Calculated properties

ordered Zr₀.₅Ti₀.₅Te₀.₅SeS₀.₅ [P2/m, monoclinic] by r²SCAN+D3(BJ) → DOS within ~0.4 eV of E_F 0.261 states/eV per atom, enthalpy of mixing ΔH_mix from the P2/m end members ZrTiSe₂S₂ and ZrTiTe₂Se₂ 10.85 meV/atom
Al₃PSb₂ [Pm, monoclinic], Oᵢ[0], 48-atom cell, from the pure elements by MS-PBEl (remark: doubtful: it includes the strain energy of another functional's geometry) → defect formation enthalpy ΔH_f -2.47 eV
Fe₄Co₃(101) slab [I4/mmm, tetragonal], 8.3 Å film by optPBE-vdW (remark: doubtful: it includes the strain energy of another functional's geometry) → surface energy σ 2.67 J m⁻²
TiVO₄(010) slab [P2₁/m, monoclinic], 9.2 Å film by HISS → theoretical band-gap energy 3.60 eV
orthorhombic WP₂(100) slab, 6.3 Å film by DFT-r2SCAN → surface energy σ 2.50 J m⁻²
Mg₂ZrIr₃(010) slab [Cmmm, orthorhombic], 20.1 Å film by DFT-PBEsol → DOS within ~0.2 eV of E_F 0.432 states/eV per atom
Mg₂Ir₃Zn₃ [Amm2, orthorhombic] by vdW-DF → DOS within ~0.4 eV of E_F 0.522 states/eV per atom
Hf2ZrTaSe8 [Pm], sheet, 2 layers by r²SCAN+D3(BJ) → cleaving energy 0.39 J m⁻²
ordered W₀.₂₅Mo₀.₇₅Ru(112̄0) slab [P6̄m2, hexagonal], 5.5 Å film by DFT-r2SCAN → theoretical band-gap energy 0.00 eV
Cu₄Al₃ [R3m, rhombohedral] by DFT-r2SCAN → DOS within ~0.2 eV of E_F 0.214 states/eV per atom
Y₃C₂(112̄0) slab [P3̄m1, trigonal], 7.2 Å film by SG4 (remark: doubtful: it includes the strain energy of another functional's geometry) → surface energy σ 1.48 J m⁻²
Ba₃Si₆N₂O₁₂ [P3̄, trigonal], C_{N}, 1 in 4 by DFT-HSE06 (remark: doubtful: two programs disagree under PBEsol) → substitution energy 4.13 eV